DFT results

crystal; method; remark; surface reaction energy ΔE, each adsorbate in its own cell [eV]
cyclo[C(C(CH3)2)CHCHC(CH3)CHCH]* → cyclo[C(C(CH2)(CH3))CHCHC(CH3)CHCH]* + H* on Ru(0001); RPBE//rev-vdW-DF2; not checked against measurements; -0.31
loss of one O atom from adsorbed MoOI to the Mo(110) surface, leaving MoI* and O*; RPBE//rev-vdW-DF2; this method puts whole depositions too far uphill; -0.17